First-principles data

Formula	Space group	Functional	Computed energy band gap [eV]	experimental value
Y$_{3}$VO$_{6}$	Cmc2$_{1}$	hybrid DFT (HSE06)	3.08	-
ruarsite (RuAsS)	P21/c	hybrid DFT (HSE06)	1.55	optical gap 1.2 eV (arsenopyrite type, 298 K, approximate, diffuse reflectance)
Au$_{2}$GaBS$_{4}$	I$\bar{4}$	hybrid DFT (HSE06)	1.65	-
indium dibromide	Pnna	HSE06+D3	3.20	-
rock-salt SrO	Fm-3m	hybrid DFT (HSE06)	4.79	band gap 5.8 eV
thorium silicate	I4$_{1}$/amd	hybrid DFT (HSE06)	6.92	-
CaIn2P2	P63/mmc	G0W0 with spin-orbit coupling	1.31	-
disulfur dinitride	P2$_{1}$/c	hybrid DFT (HSE06)	3.57	-
V$_{6}$MnGa	P4/mmm	DFT (r2SCAN)	0.00	-
Ba	Im-3m	hybrid DFT (HSE06)	0.00	band gap 0 eV (bcc, a metal, no gap)
orthorhombic copper zinc germanium sulfide	-	hybrid DFT (HSE06)	1.82	band gap 2.0 eV (orthorhombic)
ordered In$_{0.5}$Al$_{0.5}$Sb	R3m	G0W0 with spin-orbit coupling	0.97	-
YSb$_{5}$O$_{14}$	Pnma	hybrid DFT (HSE06)	1.93	-
AgZn$_{2}$InTe$_{4}$	I$\bar{4}$2m	DD-r2SCANH with spin-orbit coupling	1.37	-
AgIn$_{2}$AsSe$_{2}$	I$\bar{4}$m2	hybrid DFT (HSE06)	0.51	-
ZnGa$_{2}$TeSe$_{3}$	P2/m	hybrid DFT (HSE06)	1.32	-